With HSE06+TS (on r2SCAN+rVV10's structures, with its gain from restacking), we obtain for TiGeTe4 in No. 10 (scheme: MBD-FI, parts: layers) an interlayer binding energy at the HSE06+TS level of 21.41 meV/Å².
With HSE06+TS (on r2SCAN's structures), we obtain for BiInSe3 in No. 160 (scheme: MBD-FI, parts: layers) an interlayer binding energy at the HSE06+TS level of 17.5 meV/Å².
With HSE06+TS (on r2SCAN+D4's structures, with its gain from restacking), we obtain for AlGeSe3 in No. 162 (scheme: MBD-FI, parts: layers) an interlayer binding energy at the HSE06+TS level of 21.1 meV/Å².
With HSE06+TS (on r2SCAN+rVV10's structures), we obtain for Mg3Si2O5(OH)4 in No. 157 (scheme: MBD-FI, parts: layers) an interlayer binding energy at the HSE06+TS level of 49.3 meV/Å².
With HSE06+TS (on r2SCAN+rVV10's structures), we obtain for Ge3Sb2O9 in P63/m (scheme: MBD-FI, parts: layers) an interlayer binding energy at the HSE06+TS level of 37.6 meV/Å².
Calculations on I-copper(I) tetrathiomolybdate (scheme: MBD-FI, parts: layers) with HSE06+TS (on r2SCAN+D4's structures) yield an interlayer binding energy at the HSE06+TS level of 26.8 meV/Å².
With HSE06+TS (on r2SCAN+U+rVV10's structures), we obtain for Ni3Si2O5(OH)4 in P31m (scheme: MBD-FI, parts: layers) an interlayer binding energy at the HSE06+TS level of 47.5 meV/Å².
Calculations on tetradymite (Bi2Te2S) in R-3m (scheme: MBD-FI, parts: layers) with HSE06+TS (on r2SCAN+D4's structures) yield an interlayer binding energy at the HSE06+TS level of 15.7 meV/Å².
Calculations on Nb3WSe8 in Cm (scheme: MBD-FI, parts: layers) with HSE06+TS (on r2SCAN+rVV10's structures) yield an interlayer binding energy at the HSE06+TS level of 33.31 meV/Å².
Calculations on Cd(OH)2 in P-3m1 (scheme: MBD-FI, parts: layers) with HSE06+TS (on r2SCAN+rVV10's structures) yield an interlayer binding energy at the HSE06+TS level of 36.7 meV/Å².
Calculations on KAg in R-3m (scheme: MBD-FI, parts: layers) with HSE06+TS yield an interlayer binding energy at the HSE06+TS level of 66.7 meV/Å².
With HSE06+TS (on r2SCAN+rVV10's structures), we obtain for CrOF in Pmmn (scheme: MBD-FI, parts: layers) an interlayer binding energy at the HSE06+TS level of 40.5 meV/Å².
Calculations on monoclinic niobium ditelluride in No. 12 (scheme: MBD-FI, parts: layers) with HSE06+TS (on r2SCAN+D4's structures) yield an interlayer binding energy at the HSE06+TS level of 37.82 meV/Å².
With HSE06+TS (on r2SCAN+rVV10's structures), we obtain for CrO(PO4) in No. 85 (scheme: MBD-FI, parts: layers) an interlayer binding energy at the HSE06+TS level of 26.63 meV/Å².
Calculations on PbS in Cmcm (scheme: MBD-FI, parts: layers) with HSE06+TS (on r2SCAN+rVV10's structures) yield an interlayer binding energy at the HSE06+TS level of 25.4 meV/Å².
Calculations on LiAgCl4 in C2/c (scheme: MBD-FI, parts: layers) with HSE06+TS (on r2SCAN+D4's structures) (remark: unreliable with an alkali metal) yield an interlayer binding energy at the HSE06+TS level of 16.1 meV/Å².
With HSE06+TS (on r2SCAN+D4's structures), we obtain for TaPtTe5 in No. 63 (scheme: MBD-FI, parts: layers) an interlayer binding energy at the HSE06+TS level of 22.96 meV/Å².
With HSE06+TS, we obtain for 1T-iridium ditelluride (scheme: MBD-FI, parts: layers) an interlayer binding energy at the HSE06+TS level of 54.9 meV/Å².
Calculations on TiGeO3 in R-3 (scheme: MBD-FI, parts: layers) with HSE06+TS (on r2SCAN+U+rVV10's structures) yield an interlayer binding energy at the HSE06+TS level of 26.4 meV/Å².
With HSE06+TS, we obtain for Nb3Se2 in No. 139 (scheme: MBD-FI, parts: layers) an interlayer binding energy at the HSE06+TS level of 72.7 meV/Å².
With HSE06+TS (on r2SCAN+U+rVV10's structures), we obtain for Mg4NiO4(OH)2 in No. 166 (scheme: MBD-FI, parts: layers) an interlayer binding energy at the HSE06+TS level of 75.2 meV/Å².
With HSE06+TS (on r2SCAN+rVV10's structures), we obtain for orthorhombic PdS2 in Pbca (scheme: MBD-FI, parts: layers) an interlayer binding energy at the HSE06+TS level of 20.3 meV/Å².
Calculations on titanium trisulfide in No. 11 (scheme: MBD-FI, parts: layers) with HSE06+TS (on r2SCAN+rVV10's structures) yield an interlayer binding energy at the HSE06+TS level of 28.4 meV/Å².
With HSE06+TS (on r2SCAN+rVV10's structures), we obtain for NaCHN4·H2O in No. 51 (scheme: MBD-FI, parts: layers) (remark: unreliable with an alkali metal) an interlayer binding energy at the HSE06+TS level of 64.4 meV/Å².